First-principles data

| compound | space group | theory | result |
|---|---|---|---|
| monoclinic BaBeSiO$_4$ | No. 8 | DFT-r2SCAN | b-axis hole mass m$_h$,b 1.0 m_0; m$_h$* (7° from a) 2.3 m_0; effective hole mass along a direction tilted 7° from the normal to the a–b plane 18 m_0 |
| rhombohedral Fr$_2$NaGa$_3$F$_{12}$ | No. 166 | DFT-r2SCAN | hole eff. mass (ab plane) 23 m_0; c-axis hole mass m$_h$,c 9.4 m_0 |
| monoclinic BaCa$_2$SnBr$_8$ | No. 10 | r²SCAN+rVV10 | m$_h$* at 14° from [10$\bar{1}$] 0.64 m_0; b-axis hole mass m$_h$,b 2.5 m_0; m$_h$* at 16° from [101] 2.5 m_0 |
| KNp(SO4)2 | P-1 | DFT-r2SCAN | m$_h$* at 6° from [101] 45 m_0 |